Computed values

compound, space group, theory, calculated VBM–CBM gap [eV]
TlCdBr₃, No. 221, HSEsol, 1.89
MgBeC, No. 194, DFT-HSE06, 1.21